compound & space group & theory & remark & top zone-centre optical mode [cm^-1] \\
\hline
Au$_{2}$Ca$_{4}$Sr & P2$_{1}$/m & GGA-PBEsol & without LO-TO splitting & 244 \\